Calculated properties

With PBE0-D3(BJ)//ωB97X-D3(BJ), we obtain for the reaction HfO2(g) → HfO(g) + O(g) (remark: not checked against measurements) a D_0 of 5.44 eV.
With PBE0-D3(BJ), we obtain for gaseous SiBr4 an interatomic distance between the central silicon atom and the bromine atom of the ligand of 2.192 Å, a partial charge on the central Si from IAO population analysis of 0.84 e and a central-atom Si charge from Bader charge analysis of 2.66 e.
Calculations on H2S on α-cristobalite SiO2(101) with 2.4 trimethylsiloxy and 2.4 OH groups per nm² (molecular adsorption, coverage 0.61 nm⁻²) with r²SCAN+rVV10 (remark: one of several forms of this termination) yield an E_def,surf of 0.12 eV, a deformation energy of the adsorbate of 0.00 eV, an interaction energy of the deformed adsorbate and surface of -0.60 eV, a non-local dispersion part of the adsorption energy of -0.19 eV, a zero-point energy change upon adsorption (ΔZPE) of 0.07 eV and a highest-frequency harmonic mode of the adsorbate of 2669 cm⁻¹.
Calculations on a C atom (bonded to 3 F and C; one of 2 alike) of intact adsorbed hexafluoroacetylacetone (enol) on pristine TiN (100) facet (θ = 0.86 nm⁻²) with r²SCAN ΔSCF on r²SCAN+rVV10 geometries (remark: not checked against measurements; at best metastable, as a reacted form is lower) yield a core-level C 1s binding-energy shift (relative to C bonded to 3 F and C in gaseous Hhfac, 1.34, 1.34, 1.34 and 1.52 Å from its heavy neighbours, after adding the adsorbate-free surface's work function) of -4.19 eV, an initial-state part of the C 1s shift (relative to C bonded to 3 F and C in gaseous Hhfac, 1.34, 1.34, 1.34 and 1.52 Å from its heavy neighbours, after adding the adsorbate-free surface's work function) of -2.07 eV and a final-state (screening) part of the C 1s shift (relative to C bonded to 3 F and C in gaseous Hhfac, 1.34, 1.34, 1.34 and 1.52 Å from its heavy neighbours, after adding the adsorbate-free surface's work function) of -2.12 eV.
Calculations on gaseous ZrClBr⁺ (cation of: bromochlorozirconium) with ωB97M-V//ωB97X-D3(BJ) yield a ground-state spin multiplicity (2S + 1) of 2.
With optB88-vdW//rev-vdW-DF2, we obtain for the (111) surface of ZrSi2 (space group Cmcm) (outer planes as cut: Zr/Zr/Si/Si2 at depths of 0.0/0.7/0.9/1.7 Å, axes: 3.7 × 14.8 × 3.7 Å) (remark: not checked against measurements) a work function of 3.25 eV. Experiment gives ZrSi2 (Cmcm) a work function of 3.95 eV.
Calculations on a substrate-free ZrO2 film 3 cation layers thick, cut parallel to the (001) plane of the monoclinic P21/c crystal (bare surfaces) with one-shot HSE06 on r²SCAN+rVV10 orbitals and geometries (remark: not checked against measurements; it may have no barrier to the lower form; only metastable; the k-mesh can miss a band edge) yield an electron affinity χ referenced to the bulk CBM on the side with the higher vacuum level of 3.09 eV and a χ (bulk CBM, lower-E_vac side) of 2.86 eV.
Calculations on HfCl4 adsorbed on a full inhibitor layer of (dimethylamino)trimethylsilane (bound by SiMe3(NMe2) + H* → SiC3H9* + C2H7N; 2.5 per nm²), less one molecule per cell, on a-Si2N2O surface with 1.7 NH2 nm⁻², 3.4 OH nm⁻² and 3.4 NH nm⁻² (1.18 nm² supercell) with ωB97M-V//r²SCAN+rVV10 (remark: not checked against measurements; one patch of a glass that a learned potential made; the slab has a lower form) yield a molecular E_ads, negative for exothermic adsorption of -1.28 eV.